DFT results

- freestanding Hf0.5Zr0.5O2 membrane with (011) faces and 8 cation layers, derived from the antipolar orthorhombic Pbca polymorph, indexed with a = 10.0 Å, b = 5.2 Å, c = 5.1 Å, alternating Hf/Zr layers, coverage of 6 H2O per 73 Å² surface cell on each side: PBEsol on r²SCAN+rVV10 geometries (remark: not checked against measurements) total energy referenced to the bulk monoclinic (P21/c) crystal and isolated H2O molecules at T = 0 K -23.9 meV per cation, bulk energy of the parent phase with respect to monoclinic P21/c bulk 40.9 meV per cation